Simulation summary

[r2SCAN+U and HSE06] CrInO6Te (space group P-31c, No. 163): static dielectric constant = 10.7